Simulation summary

Rb2HfBr4F2 [C2/m, no. 12]
functional: r2SCAN+rVV10
EFG tensor eigenvalue V_zz for Rb: 2.56 ×10²¹ V/m²
EFG asymmetry parameter η at the Rb site: 0.75
absolute value of eQV_zz/h at the rubidium nucleus: 8.26 MHz
highest-frequency Rb NQR line: 4.50 MHz
EFG tensor eigenvalue V_zz for Hf: -47.8 ×10²¹ V/m²
EFG asymmetry parameter η at the Hf site: 0.03

LaYC [Pmmn, no. 59]
functional: r2SCAN+rVV10
EFG tensor eigenvalue V_zz for C: -0.68 ×10²¹ V/m²
EFG asymmetry parameter η at the C site: 0.94

C15H12N2OS [P-1, no. 2]
functional: r2SCAN+rVV10
EFG tensor eigenvalue V_zz for O: -15.2 ×10²¹ V/m²
EFG asymmetry parameter η at the O site: 0.13
absolute value of eQV_zz/h at the oxygen nucleus: 9.40 MHz
highest-frequency O NQR line: 2.81 MHz
EFG tensor eigenvalue V_zz for S: 21.1 ×10²¹ V/m²
EFG asymmetry parameter η at the S site: 0.74

SmNiGe3 [Cmmm, no. 65]
functional: r²SCAN
EFG tensor eigenvalue V_zz for Ni: -3.81 ×10²¹ V/m²
EFG asymmetry parameter η at the Ni site: 0.01
absolute value of eQV_zz/h at the nickel nucleus: 14.9 MHz
highest-frequency Ni NQR line: 7.47 MHz

Hg3VO2F6 [C2/m, no. 12]
functional: r2SCAN+U+rVV10
EFG tensor eigenvalue V_zz for V: 10.4 ×10²¹ V/m²
EFG asymmetry parameter η at the V site: 0.15
absolute value of eQV_zz/h at the vanadium nucleus: 13.1 MHz
highest-frequency V NQR line: 2.79 MHz
EFG tensor eigenvalue V_zz for O: -14.5 ×10²¹ V/m²
EFG asymmetry parameter η at the O site: 0.14

Pd9Zn2Bi [P4/mmm, no. 123]
functional: r²SCAN
EFG tensor eigenvalue V_zz for Zn: 0.03 ×10²¹ V/m²
EFG tensor eigenvalue V_zz for Bi: 6.95 ×10²¹ V/m²
EFG asymmetry parameter η at the Bi site: 0.00
absolute value of eQV_zz/h at the bismuth nucleus: 70.9 MHz
highest-frequency Bi NQR line: 11.8 MHz

ZnAlCr4S8 [F-43m]
functional: r²SCAN
EFG tensor eigenvalue V_zz for Zn: 0.00 ×10²¹ V/m²
EFG tensor eigenvalue V_zz for Al: 0.00 ×10²¹ V/m²
EFG tensor eigenvalue V_zz for Cr: -0.61 ×10²¹ V/m²
EFG asymmetry parameter η at the Cr site: 0.00
absolute value of eQV_zz/h at the chromium nucleus: 2.21 MHz
highest-frequency Cr NQR line: 1.11 MHz

FrVN2 [Fd-3m, no. 227]
functional: r²SCAN
EFG tensor eigenvalue V_zz for Fr: 0.00 ×10²¹ V/m²
EFG tensor eigenvalue V_zz for V: 0.00 ×10²¹ V/m²
EFG tensor eigenvalue V_zz for N: -1.69 ×10²¹ V/m²
EFG asymmetry parameter η at the N site: 0.00
absolute value of eQV_zz/h at the nitrogen nucleus: 0.837 MHz
highest-frequency N NQR line: 0.628 MHz

La6ZnGe [I4/mmm, no. 139]
functional: r²SCAN
EFG tensor eigenvalue V_zz for Zn: -1.80 ×10²¹ V/m²
EFG asymmetry parameter η at the Zn site: 0.00
absolute value of eQV_zz/h at the zinc nucleus: 5.30 MHz
highest-frequency Zn NQR line: 1.59 MHz
EFG tensor eigenvalue V_zz for Ge: -1.35 ×10²¹ V/m²
EFG asymmetry parameter η at the Ge site: 0.00

MgRu4Si3 [P4/mmm, no. 123]
functional: r²SCAN
EFG tensor eigenvalue V_zz for Mg: -0.21 ×10²¹ V/m²
EFG asymmetry parameter η at the Mg site: 0.00
absolute value of eQV_zz/h at the magnesium nucleus: 1.01 MHz
highest-frequency Mg NQR line: 0.302 MHz
EFG tensor eigenvalue V_zz for Ru: -1.43 ×10²¹ V/m²
EFG asymmetry parameter η at the Ru site: 0.10

Fe2P2O7 [P-1, no. 2]
functional: r2SCAN+U
EFG tensor eigenvalue V_zz for Fe: 15.1 ×10²¹ V/m²
EFG asymmetry parameter η at the Fe site: 0.45
EFG tensor eigenvalue V_zz for P: 6.52 ×10²¹ V/m²
EFG asymmetry parameter η at the P site: 0.03

CsSrCrCl6 [P312, no. 149]
functional: r2SCAN+U+rVV10
EFG tensor eigenvalue V_zz for Cs: -5.07 ×10²¹ V/m²
EFG asymmetry parameter η at the Cs site: 0.00
absolute value of eQV_zz/h at the cesium nucleus: 0.420 MHz
highest-frequency Cs NQR line: 0.090 MHz
EFG tensor eigenvalue V_zz for Sr: 4.72 ×10²¹ V/m²
EFG asymmetry parameter η at the Sr site: 0.00

Ta6RuRh5 [Immm]
functional: r²SCAN
EFG tensor eigenvalue V_zz for Ru: 0.40 ×10²¹ V/m²
EFG asymmetry parameter η at the Ru site: 0.80
absolute value of eQV_zz/h at the ruthenium nucleus: 4.40 MHz
highest-frequency Ru NQR line: 1.20 MHz

KAgCu2Te2 [C2/m, no. 12]
functional: r2SCAN+rVV10
EFG tensor eigenvalue V_zz for K: -0.61 ×10²¹ V/m²
EFG asymmetry parameter η at the K site: 0.24
absolute value of eQV_zz/h at the potassium nucleus: 0.887 MHz
highest-frequency K NQR line: 0.447 MHz
EFG tensor eigenvalue V_zz for Ag: -6.45 ×10²¹ V/m²
EFG asymmetry parameter η at the Ag site: 0.50

Ta3Nb2Mo2 [R-3m]
functional: r²SCAN
EFG tensor eigenvalue V_zz for Nb: 0.86 ×10²¹ V/m²
EFG asymmetry parameter η at the Nb site: 0.00
absolute value of eQV_zz/h at the niobium nucleus: 6.62 MHz
highest-frequency Nb NQR line: 1.10 MHz

Mg2Ni3Sb [R-3m, no. 166]
functional: r²SCAN
EFG tensor eigenvalue V_zz for Mg: -0.85 ×10²¹ V/m²
EFG asymmetry parameter η at the Mg site: 0.00
absolute value of eQV_zz/h at the magnesium nucleus: 4.09 MHz
highest-frequency Mg NQR line: 1.23 MHz
EFG tensor eigenvalue V_zz for Ni: 3.91 ×10²¹ V/m²
EFG asymmetry parameter η at the Ni site: 0.73